Simulation summary

## yttrium rhodium silicide (YRh2Si2) in I4/mmm, tetragonal, (001) facet, terminated by a half-occupied layer of Y over Si
DFT-r2SCAN results
γ_surf: 1.75 J m-2